DFT results

| Compound | Space group | System | Theory | Median energy of the optical transitions [eV] |
|---|---|---|---|---|
| Ga2VPO8 | P-4 | 2 + 2 superlattice | MS0 | 8.761 |